With r²SCAN, we obtain for Sr$_4$Au$_9$Al$_{13}$ in No. 187 a density of states at the Fermi energy of 0.34 per eV per atom.